Calculated properties

AlFe2Hf2Ir2Zn [P-4m2] by r2SCAN meta-GGA → DOS at E_F with SOC 0.27 per eV per atom, E_coh (SOC) 5.43 eV per atom
ordered Sn2Se2.5S0.5 [C2/m] by r2SCAN+rVV10 → DOS at E_F with SOC 0.28 per eV per atom